formula; symmetry; case; theory; result
SbSe3; P4/mmm; +1.8% [001]/[100] shear strain; PBEsol; "mean distance to the nearest neighbour 2.811 Å; shortest distance from Se to its first shell of neighbours 2.794 Å; longest distance from Se to its first shell of neighbours 2.888 Å"
TiVZn6; P4/mmm; uniaxial strain ∥ [110]: +1.5%, transverse dimensions constant; PBE; "mean distance to the nearest neighbour 2.721 Å; shortest distance from V to its first shell of neighbours 2.715 Å; longest distance from V to its first shell of neighbours 2.781 Å"